Calculated properties

When KSiF5 (space group P63/mmc) is calculated with DFT-PBE, the magnetic moment is 0.00 μB per atom.
We ran r²SCAN+D4 on triclinic C<sub>2</sub>I<sub>5</sub>Cl<sub>9</sub> (space group P1, triclinic) and found that its magnetic moment is 0.00 μB per atom.
When rhombohedral Na<sub>6</sub>Ga<sub>5</sub>As<sub>5</sub>O<sub>3</sub> (space group R3m, rhombohedral) is calculated with DFT-r2SCAN, the magnetic moment is 0.00 μB per atom.
When tetragonal BaMgSb (space group P4/nmm, tetragonal) is calculated with r²SCAN+rVV10, the magnetic moment is 0.31 μB per atom.
When hexagonal TaIrGa (space group P6<sub>3</sub>/mmc, hexagonal) is calculated with DFT-PBE, the magnetic moment is 0.00 μB per atom.
We ran DFT-r2SCAN on orthorhombic AgPt<sub>3</sub>O<sub>6</sub> (space group Cmmm, orthorhombic) (remark: the magnetic order is undecided) and found that its magnetic moment is 0.06 μB per atom.
When tetragonal BaIr<sub>6</sub>P<sub>2</sub> (space group P4/mmm, tetragonal) is calculated with DFT-r2SCAN, the magnetic moment is 0.00 μB per atom.
We ran DFT-r2SCAN on orthorhombic CsAsO<sub>3</sub> (space group Pbcm, orthorhombic) and found that its magnetic moment is 0.00 μB per atom.
We ran optB86b-vdW on α-PdCl<sub>2</sub> and found that its magnetic moment is 0.00 μB per atom.
We ran r²SCAN+rVV10 on orthorhombic RbCu<sub>3</sub>O<sub>4</sub> (space group Cmmm, orthorhombic) and found that its magnetic moment is 0.00 μB per atom.
We ran r²SCAN+U on orthorhombic RbCrZrF<sub>7</sub> (space group Amm2, orthorhombic) and found that its magnetic moment is 0.00 μB per atom.
When rhombohedral K<sub>2</sub>MnIrO<sub>6</sub> (space group R3, rhombohedral) is calculated with DFT-r2SCAN, the magnetic moment is 0.00 μB per atom.